Simulation summary

With transition-state theory on HSE06-D3(BJ)//r2SCAN+rVV10 with a ωB97M-V cluster correction, we obtain for the etch step (*O)3Si(OH) + HF(g) + HF(g) → (*O)2SiF(OH) + *OH + HF(g) (HF breaking the Si-O back bond, with a second HF as the proton's relay) on α-quartz SiO2(10-10) with 7.6 vicinal silanols per nm² (1.31 nm² cell) (remark: r2SCAN+rVV10 missed its lab check on barriers; the products lie above the transition state) a log10 of the rate constant in s⁻¹ for reaction from the adsorbed state at 25 °C of -20.8, a log10 of the rate constant in s⁻¹ for reaction from the adsorbed state at 250 °C of -6.9 and a log10 of the rate constant in s⁻¹ for reaction from the adsorbed state at 600 °C of 0.4.